Computed values

H2 adsorbed on a full inhibitor layer of bis(dimethylamino)dimethylsilane (bound by SiMe2(NMe2)2 + H* → SiC4H12N* + C2H7N; 2.0 per nm²) on OH-terminated a-MoO3 (4.1 OH/nm²) as a model for molybdenum native oxide (A = 1.46 nm² per cell) was studied in r²SCAN+rVV10 (remark: one patch of a glass that a learned potential made), where its closest H···Mo contact, H of the molecule to Mo of the surface equals 3.43 Å and its net Bader charge of the adsorbed molecule equals 0.00 e.